First-principles data

formula  symmetry  case  method  remark  result
ScSe5  Cmcm  Te substituting for Se (3-fold site), 1 in 30  r2SCAN+D3(BJ)  doubtful  density of states N(E) averaged over approximately EF ± 0.4 eV 0.316 states/eV per atom
SrLa5Au6  Cmmm  (010) surface, 7.9 Å film  HSE06 hybrid DFT  -  calculated bandgap 0.00 eV
CaCuSn  No. 129  (100) surface, film thickness 4.4 Å  r2SCAN meta-GGA  doubtful  density of states N(E) averaged over approximately EF ± 0.2 eV 0.540 states/eV per atom
Rb2CoO3  No. 64  (001) surface, film thickness 13.0 Å  r2SCAN meta-GGA  not the ground state  magnetization M 0.67 μB per atom
Sn3TiTe8  No. 166  -  SCAN+rVV10  -  density of states N(E) averaged over approximately EF ± 0.4 eV 0.596 states/eV per atom
Sc2FePt  Fm-3m  Al substituting for Fe, 1 in 8  BLYP  -  density of states N(E) averaged over approximately EF ± 0.4 eV 0.552 states/eV per atom; spin polarisation near the Fermi level 7.69 %; maximum local spin moment 0.766 μB
TiW8  I4/mmm  (110) surface, 6.7 Å film  SevenNet-0 (machine-learned potential)  -  E_surf 3.62 J m⁻²
Sc3AlN4  No. 59  (001) surface, film thickness 12.3 Å  r2SCAN meta-GGA  -  E_surf 2.80 J m⁻²
Ti2IrSi2  C2/m  (010) surface, 7.7 Å film  MGGAC  -  calculated bandgap 0.00 eV
ZrCuGa  No. 187  (11-20) surface, film thickness 4.1 Å  HISS  -  E_vac − EF 4.14 eV
Al4SeS3Cl4  P3m1  -  r2SCAN+D3(BJ)  -  E_f -1.49 eV/atom
Sc4Pt2CuZn  No. 166  (11-20) surface, film thickness 4.6 Å  r2SCAN meta-GGA  -  average nearest-neighbor distance 2.636 Å; vertical distance between the film's topmost and bottommost nuclei 2.459 Å; minimum interatomic distance 2.595 Å